Calculated properties

low-density amorphous InGaZnO4 (5.24 g/cm³), O atom (bonded to 2 In and 1 Zn; 2.34 Å from the defect) at an O vacancy with one H 4.2 Å away (charge -1; as H on metal; the missing O was bonded to 2 In and 1 Zn; the metals nearest to the vacant site are In at 1.6 Å, In at 1.8 Å, Zn at 2.2 Å, Zn at 2.6 Å and In at 3.4 Å)
functional: r2SCAN meta-GGA
remark: not checked against measurements; a learned potential made the glass; metals trap two of the electrons, and in HSE06 such forms are almost never as stable as charge +1; without the cell's charged background, about 0.2 eV higher per unit of positive charge; with the core hole its sign may differ
initial-state O 1s core-level shift (CLS) from the mean O binding energy in the defect-free film: -0.89 eV
defect-induced initial-state shift in the O 1s binding energy of the same atom: -0.42 eV

Ru(0001), with a quarter layer of O in hcp hollows (2×2), C atom (bonded to 3 H and C; one of 12 alike) of intact adsorbed Hf(OtBu)4, coverage 0.57 per nm²
functional: r2SCAN+rVV10
remark: a bond of the surface opens
length of the C–H bond: 1.09 angstrom
C-C bond distance: 1.53 angstrom
perpendicular height above the outermost heavy atom of the adsorbate-free substrate: 4.6 angstrom